At the rev-vdW-DF2//r2SCAN+rVV10 level, the etch step (*O)Si(OH)3 + H2O(g) + H2O(g) → *OH + H2O(g) + Si(OH)4(g) (H2O breaking the last Si-O back bond, with a second H2O as the proton's relay; once the site has reacted with 1 H2O) on α-quartz SiO₂(0001) slab at a geminal hydroxyl coverage of 9.7 OH/nm² (in-plane cell area of 1.44 nm²) (remark: not checked against measurements) shows a total adsorption energy of the two co-adsorbed reactants (negative for exothermic adsorption) of -1.15 eV, a reaction energy ΔE_r (free reactants → free products) of 1.14 eV, a ΔE_rxn (separated reactants → separated products, best site found) of 0.78 eV and a reaction energy from separated reactants to adsorbed products of -0.99 eV.
According to ωB97M-V//PBE0-D3(BJ), the gas-phase reaction Ti(OtBu)4 + H2O → Ti(OH)(OtBu)3 + tBuOH (remark: not checked against measurements; the barrier from the reactants' complex may be much higher) has a Δ‡H (one step, 298 K, from separated reactants) of 21.6 kJ mol⁻¹, a ΔG‡ (298 K, 1 bar), one step, relative to separated reactants of 74 kJ mol⁻¹, a ΔG‡ (500 K, 1 bar), one step, relative to separated reactants of 110 kJ mol⁻¹ and a ΔG‡ (700 K, 1 bar), one step, relative to separated reactants of 144 kJ mol⁻¹.
At the r2SCAN-D4//ωB97X-D3(BJ) level, the gas-phase dissociative ionization e⁻ + BH3(NHMe2) → BH3 + HNMe2⁺ + 2 e⁻ (remark: not checked against measurements) shows a thermochemical threshold at 0 K of 9.51 eV.
At the DFT (r2SCAN) level, CsCl-type osmium monosilicide (remark: not checked against measurements) shows a Si s-state weight in the summed PDOS at E_F of 23 %, a Si-p fraction of the projected DOS at the Fermi energy of 15 %, a percentage Si d character of the projected density of states at the Fermi level of 1 %, an Os s-state weight in the summed PDOS at E_F of 3 %, an Os-p fraction of the projected DOS at the Fermi energy of 15 % and a percentage Os d character of the projected density of states at the Fermi level of 42 %.
At the B2GP-PLYP-D3(BJ)//ωB97X-D3(BJ) level, the gas-phase dissociation ZnMe(OSiMe3) → ZnMe + OSiMe3 (remark: not checked against measurements) shows a bond cleavage energy at 0 K of 4.70 eV.
At the LAK ΔSCF on r2SCAN geometries level, an O atom (neighbours Zn at 1.96 Å (which has 4 O), Zn at 1.98 Å (4 O), In at 2.05 Å (4 O); 2.93 Å from the defect) at an O vacancy (charge +2; the missing O was bonded to 1 In and 2 Zn; nearest metals Zn at 1.9 Å, Zn at 2.3 Å, In at 2.4 Å, Zn at 3.3 Å and In at 3.3 Å) in a-InGaZnO₄ obtained at a quenching rate of 270 K ps⁻¹ (remark: not checked against measurements; a learned potential made the glass; without the cell's charged background, about 0.2 eV higher per unit of positive charge) shows an E_B(O 1s) − ⟨E_B(O 1s, defect-free film)⟩ of -0.07 eV.
At the r2SCAN ΔSCF level, a Zn atom (with a share of the trapped electrons; neighbours O at 2.01, 2.05 and 2.21 Å; nearest metal Zn at 2.68 Å; 2.54 Å from the defect) at interstitial H (charge -1; as a hydroxyl; nearest metals In at 2.3 Å, Zn at 2.4 Å, Zn at 2.5 Å, Zn at 2.5 Å and Zn at 2.6 Å) in amorphous indium zinc oxide with an atomic In:Zn ratio of 1:5 (remark: not checked against measurements; a learned potential made the glass; metals trap two of the electrons, and in HSE06 such forms are almost never as stable as charge +1; without the cell's charged background, about 0.2 eV higher per unit of positive charge) shows an E_B(Zn 2p) − ⟨E_B(Zn 2p, defect-free film)⟩ of 0.52 eV.
According to PBE0-D3(BJ)//ωB97X-D3(BJ), the gas-phase dissociation ZnH(NEtMe) → Zn(NEtMe) + H (remark: not checked against measurements) has a bond cleavage energy at 0 K of 3.36 eV.
According to transition-state theory on HSE06-D3(BJ)//r2SCAN+rVV10, the reaction [CH3O3S]* + Mo(CO)6 → [CH3O3S]Mo(CO)5* + CO at a full inhibitor layer of methanesulfonic acid (bound by MeSO3H + NH2* → CH3SO3* + NH3; 3.4 per nm²) on amorphous Si3N4 with 4.3 NH2 and 4.3 NH per nm² (1.16 nm² cell, gas at 10 Pa) (remark: not checked against measurements; its edge-sharing tetrahedra may be unusually reactive; one patch of a glass that a learned potential made; the slab has a lower form; with estimated vibrations) has a common logarithm of the net per-site reaction rate in s⁻¹ at 150 °C, competition from other reactions ignored of -8.1, a common logarithm of the net per-site reaction rate in s⁻¹ at 250 °C, competition from other reactions ignored of -6.5 and a common logarithm of the net per-site reaction rate in s⁻¹ at 350 °C, competition from other reactions ignored of -5.4.
According to rev-vdW-DF2//r2SCAN+rVV10, the reaction H* + H* → H2(g) (recombinative desorption) at neighbouring atoms of two dimers in one row (Ge-H and Ge-H) on Si₀.₇₅Ge₀.₂₅(001) 2×1, H-covered, strained to Si, −1.0% (surface supercell of 2.36 nm²) (remark: r2SCAN+rVV10 missed its lab check on barriers; its electronic state is in doubt; one random arrangement of the alloy) has a reverse reaction barrier relative to the adsorbed product state of -0.06 eV.
At the harmonic transition-state theory on r2SCAN+rVV10//rev-vdW-DF2 level, the reaction Ti(C6H6)* → Ti(cyclo[CCHCHCHCHCH])* + H* on Si-terminated TiSi(210) (axes b < c < a) (remark: the same calculation in rev-vdW-DF2 missed its lab check on barriers; the barrier may be too low, as DFT didn't follow the whole path) shows a 200 °C forward rate constant, log10(k/s⁻¹) of 1.9, a 300 °C forward rate constant, log10(k/s⁻¹) of 3.8, a 400 °C forward rate constant, log10(k/s⁻¹) of 5.1 and a log10 of the reverse rate coefficient in s⁻¹ per surface site at 300 °C, for unit coverages of the reacting species of 2.8.
At the r2SCAN+rVV10 with HSE06 band edges level, N on Te's site in trigonal Te in P3121 (remark: this method missed its lab check) shows a highest thermodynamically stable charge state of 0.00 e and a lowest thermodynamically stable charge state of -1 e.
According to HSE06 on r2SCAN+rVV10 geometries, B-doped rocksalt Al₀.₇₅Sc₀.₂₅N with 2.08% of the cation sites substituted (fully relaxed, single Al₃₅Sc₁₂BN₄₈ SQS) (remark: the same calculation in r2SCAN+rVV10 missed its lab check) has an energy relative to the wurtzite phase of 169.5 meV per formula unit.
According to DFT (r2SCAN), Nb₄N₃ in I4/mmm, #139 has a ΔE_f of -1.1 eV per atom.
At the DFT (r2SCAN) level, an O atom (of a hydroxyl; neighbours In at 2.19 Å (which has 6 O), Zn at 2.24 Å (4 O), In at 2.27 Å (6 O); H at 0.991 Å; 0.99 Å from the defect) at interstitial H (charge -1; as a hydroxyl; nearest metals Zn at 2.1 Å, In at 2.5 Å, In at 2.5 Å, In at 2.6 Å and In at 3.2 Å) in amorphous indium zinc oxide with an atomic In:Zn ratio of 5:1 (remark: not checked against measurements; a learned potential made the glass; it may ionize in a larger cell; metals trap two of the electrons, and in HSE06 such forms are almost never as stable as charge +1; without the cell's charged background, about 0.2 eV higher per unit of positive charge; with the core hole its sign may differ) shows an initial-state O 1s core-level binding energy shift relative to the O average in the defect-free film of 0.94 eV and an O 1s binding energy shift without final-state effects, relative to the same atom in the absence of the defect of 0.59 eV.
According to PBEsol ΔSCF on r2SCAN+rVV10 geometries, an O atom (in C3H7O2; bonded to H and C) of reacted EtCOOH (turned into C3H7O2 (with H from the slab, on Si)) on hydrogen-passivated Si₀.₅Ge₀.₅(100)-2×1 surface (one H on each dimer atom) (0.82 nm⁻² coverage) (remark: not checked against measurements; one random arrangement of the alloy; other products may be lower) has a core-level O 1s binding-energy shift (relative to O bonded to H and C in gaseous EtCOOH) of -2.43 eV.
According to DFT-LDA, Hf₀.₅Zr₀.₅O₂:Al,Ta (6.25 and 6.25 cat%, respectively) in the monoclinic P21/c phase (ε_xx = ε_yy = -2% referred to the polar phase's (001) plane, this phase's own lowest-energy orientation, one SQS realization, Hf₁₄Zr₁₄Al₂Ta₂O₆₄) (remark: not checked against measurements) has a theoretical energy band gap (counting any defect levels) of 3.5 eV.
According to rev-vdW-DF2, CH₂CNC_ads on ruthenium (101̄5) has a shortest C-Ru distance (adsorbate C, surface Ru) of 2.00 Å, a longest carbon-nitrogen bond length in the adsorbate of 1.38 Å, an intra-adsorbate C–C bond length of 1.43 Å and a longest carbon-hydrogen bond length in the adsorbate of 1.10 Å.
At the PBEsol ΔSCF on r2SCAN geometries level, the (As(N)–Gaᵢ) defect complex in wurtzite gallium nitride in P6₃mc, #186 (charge +1, atom: As with 5 Ga at 2.30 to 2.43 Å, part of the defect) (remark: such values missed their lab check) shows an As 3d binding energy minus that of arsenic substituting for gallium in charge state +2 of -3.85 eV.
According to B2GP-PLYP-D3(BJ)//ωB97X-D3(BJ), the gas-phase reaction e + BCl(NH₂)₂ → NH₂⁺ + BCl(NH₂) + 2e (remark: not checked against measurements) has a thermochemical threshold at 0 K of 16.53 eV.
According to one-shot HSE06 on r2SCAN+rVV10 orbitals and geometries, a slab model of the orthorhombic Pbcn ZrO₂ (111) surface (free-standing, 5 cation layers) (hkl in the 5.0 × 5.6 × 5.2 Å cell setting, 4 H₂O/48 Å² adsorbed on each face) (remark: not checked against measurements; the Pbcn crystal isn't quite a minimum; some molecules are loosely bound and turn easily; sensitive to the arrangement of H; the k-mesh can miss a band edge) has an ionization energy averaged over both surfaces of 7.93 eV, a depth of the conduction band minimum below the vacuum level, averaged over both faces of 1.70 eV and a theoretical energy band gap (counting any surface states) of 6.2 eV.
According to B2GP-PLYP-D3(BJ)//ωB97X-D3(BJ), gaseous Fe(C4H6)⁻ (quartet, anion of: (butadiene)iron) (remark: a ground state's spin is unsure) has a ΔE_elec(sextet − quartet) of -0.07 eV.
According to TASK on r2SCAN geometries, Zr-doped SnO₂ (P42/mnm, 2.08% of Sn sites substituted, 5.7×10²⁰ cm⁻³) (regularly spaced neutral dopants, constrained to the pristine r2SCAN cell, no SO coupling) (remark: not checked against measurements) has a mean energy of the second-lowest Zr d level in the conduction band (above the valence band edge) of 6.22 eV, a bottom of the second-lowest Zr d level in the conduction band (above the valence band edge) of 5.76 eV, a top of the second-lowest Zr d level in the conduction band (above the valence band edge) of 6.41 eV, a filling of the second-lowest Zr d level in the conduction band of 0.0 % and a share on Zr of the second-lowest Zr d level in the conduction band of 56 %.
At the HSE06 on r2SCAN geometries level, an In atom (bonded to 5 O; 3.96 Å from the defect) at an O vacancy holding one H (charge +1; as H on metal; the missing O was bonded to 1 In, 1 Ga and 1 Zn; nearest metals Ga at 1.8 Å, In at 2.3 Å, Zn at 2.6 Å, Ga at 3.3 Å and Zn at 3.5 Å) in In-Ga-Zn oxide (amorphous, 2:1:1 metal atomic ratio) (remark: such values missed their lab check, which had only other elements; a learned potential made the glass) shows an indium-115 quadrupolar coupling C_Q of -368 MHz.
At the r2SCAN ΔSCF on r2SCAN+rVV10 geometries level, a surface Mo atom (bonded to 10 Mo, and to 2 F of the adsorbate; 0.1 Å above the adsorbate-free surface's top heavy atom) beside reacted F2 (split into 2 × F (on Mo)) on pristine Mo(110) (0.89 nm⁻² coverage) (remark: its lab check passed, but had no case like this; other products may be lower) shows an E_B(Mo 3d5/2) (E_F = 0, calibrated to one experimental line) of 228.02 eV, a Mo 3d5/2 core-level shift with respect to the substrate line of 0.13 eV, an initial-state part of BE(Mo 3d5/2) − BE(substrate Mo 3d5/2) of 0.31 eV and a final-state component of the Mo 3d5/2 CLS (referenced to the substrate line) of -0.18 eV.
At the r2SCAN+rVV10 level, a loss peak (mostly the O-H stretch of hydrogen-bonded OH bonded to two Hf) in the infrared difference spectrum (after less before, reacting groups only, field normal to the surface, 20 cm-1 line width) of the step O-H* + SiMe2(NMe2)2 → O-SiMe2(NMe2)* + HNMe2 on hydroxylated m-HfO₂(1̄11) with 2.3 terminal and 2.3 bridging OH groups per nm² (simulation cell of 1.3 nm²) (remark: not checked against measurements; the product may have lower forms) shows an integrated IR intensity of a single line as high as the loss peak, per cell of 38 km/mol.
At the r2SCAN-D4//ωB97X-D3(BJ) level, the gas-phase dissociative ionization e⁻ + pyrazole → C3H3N2⁺ (SMILES C1=C[N]N=C1) + H + 2 e⁻ shows a thermochemical threshold at 0 K of 13.86 eV.
At the B2GP-PLYP-D3(BJ)//ωB97X-D3(BJ) level, the gas-phase dissociation GaHMe2 → GaMe2 + H (remark: not checked against measurements) shows a bond cleavage energy at 0 K of 3.35 eV.
According to B3LYP-D4/C-PCM with no outer waters, aqueous [Hg(NH3)6]²⁺ (octahedral, singlet) has a largest harmonic wavenumber of 3586 1/cm.
According to RPBE, Mn impurity in the Σ27 (115)/[11̄0] symmetrical tilt grain boundary of fcc Cu (solute coverage of one atom per 1.00 nm²) (remark: the same calculation in r2SCAN missed its lab check) has an E_seg,min (from a bulk Cu substitutional site, negative if bound) of -0.19 eV.
According to r2SCAN+rVV10, wurtzite GaN with Zn on 16.7% of the cation sites and Ti on 16.7% of the cation sites (stress-free, one quasi-random Ga32Zn8Ti8N48 cell, uniform polarization reversal through the layered hexagonal structure) has an average displacement of the anions with respect to the cations of 1.258 Å and a path-averaged Z* per anion of -2.98 e.
According to r2SCAN+rVV10, Si(100) 2×1 with both atoms of every dimer bearing one Cl, and F in place of 0.8 Cl per nm² (cell area 1.18 nm²) (remark: this method missed its lab check on level shifts) has a highest occupied state of the slab's upper half relative to the vacuum level of -6.24 eV and a conduction band minimum of the slab's upper half relative to vacuum of -4.96 eV.